First-principles data

Formula	Space group	Theory	Reflectance at 450 nm [%]	Reflectance at 550 nm [%]	Reflectance at 633 nm [%]	Reflectance at 650 nm [%]
TiNaSe2	R-3m	r2SCAN meta-GGA	28	27	22	21